Computed values

Within r²SCAN, interstitial Br (Brᵢ) in hexagonal tungsten carbide [P-6m2, hexagonal] (another low-energy configuration, substitutional Br on the C sublattice with the ejected C left off-lattice, Br with 6 W and 9 C neighbors and 0.07 Å from the closest C site of the perfect crystal) is found to have a d_min(Br-W) of 2.38 angstrom and a d_min(Br-C) of 2.83 angstrom.